Calculations on a vacant silicon site paired with phosphorus incorporated on the silicon sublattice (Va_Si–P_Si) in tetragonal ZrSiO4 (I41/amd, No. 141) (q = 0, point group Cs) with DFT (r2SCAN) yield an interatomic distance d_P–O from the defect P, averaged over 4 adjacent O atoms of 1.540 angstrom, an O-O bond distance at the defect site of 1.312 angstrom and a total magnetic moment (spin contribution) of 1 μ_B.